Calculated properties

According to HSE06-D3(BJ)//r²SCAN+rVV10, the reaction Cl* + HfCp(NMe2)3 → NMe2* + Hf(C5H5)Cl(NMe2)2 (HfCp(NMe2)3 = (cyclopentadienyl)tris(dimethylamido)hafnium) on Si(100)-(2×1), with one Cl on each dimer atom (1.18 nm² cell) (remark: not checked against measurements) has a reaction energy (from the separated reactants to the adsorbed products) of -1.42 eV, a reaction energy (from the separated reactants to the separated products) of -0.88 eV and a desorption energy of the gaseous product of 0.54 eV. At the ωB97M-V//r²SCAN+rVV10 level, the reaction Ge-H* + SiCl4 → Ge-Cl* + SiHCl3 on Ge(100)-(2×1), with one H on each dimer atom (1.28 nm² cell) (remark: not checked against measurements) shows a reaction energy (from the separated reactants to the adsorbed products) of -0.24 eV, a reaction energy (from the separated reactants to the separated products) of 0.09 eV and a desorption energy of the gaseous product of 0.33 eV. At the r²SCAN+rVV10 level, the reaction [C4H9S]* + HfCpCl3 → Cl* + [C4H9S]Hf(C5H5)Cl2 (HfCpCl3 = trichloro(cyclopentadienyl)hafnium) at a full inhibitor layer of butanethiol (bound by BuSH + OH* → C4H9S* + H2O; 3.3 per nm²) on amorphous HfO₂ with 6.7 OH per 100 Å² of surface (1.19 nm² of surface per supercell) (remark: not checked against measurements; in the adsorbed product the ligand only bridges to the surface; one patch of a glass that a learned potential made) shows a reaction energy (from the separated reactants to the adsorbed products) of -0.56 eV. At the ωB97M-V//r²SCAN+rVV10 level, the reaction Mo(CO)6 → Mo(CO)5* + CO at a full inhibitor layer of octylphosphonic acid (bound by OctPO3H2 → OctPO3H2*; 4.5 per nm²), less one molecule per cell, on amorphous Al2O3 with 7.2 OH per nm² (1.11 nm² cell) (remark: not checked against measurements; one patch of a glass that a learned potential made; the reference layer relaxed to a lower form; the slab has a lower form) shows a reaction energy (from the separated reactants to the adsorbed products) of 0.86 eV.